crystal & space group & functional & result \\
\hline
La2BiV3O12 & C2/c & r2SCAN meta-GGA & shear modulus 47 GPa \\
Li3Ag2F4 & P-3m1 & r2SCAN meta-GGA & shear modulus 34 GPa; Young's modulus 90 GPa \\